At the HSE06 hybrid DFT level, Cs₂LiInCl₆ in Fm3̄m (fixed Cs₂LiFeCl₆ cell) shows a calculated Eg of 4.4 eV.
According to DFT (PBEsol), Nb₂C in P3̄m1 (sheared by +2.4% between the [11̄00] and [112̄0] axes) has a calculated Eg of 0.0 eV. Measurements on unstrained NbC0.5 (alloy, orthorhombic) find a band gap of 0 eV (a metal, no gap).
According to r2SCAN meta-GGA, BeMnTe2 in I-42d has a calculated Eg of 2.2 eV.
According to HSE06 hybrid DFT, Ba₄N₂HCl in R3̄m has a calculated Eg of 2.0 eV.
According to HSEsol, C18H16S2 in P21/c (at 3 GPa) has a calculated Eg of 3.2 eV.
At the LDA (VWN) level, rutile VO2 in P42/mnm (spins up-up-down-down) shows a calculated Eg of 0.0 eV. Measurements on VO2 (monoclinic) find a band gap of 0.7 eV (semiconducting phase below 67 C).
At the HSE06 hybrid DFT level, TaSi₃CGe₃ in P3m1 shows a calculated Eg of 0.0 eV.
According to SOGGA, InSbS₂ in C2/m (fixed InSbSe₂ cell) (remark: doubtful: the gap is so narrow that the bands may be crossed or inverted) has a calculated Eg of 0.1 eV.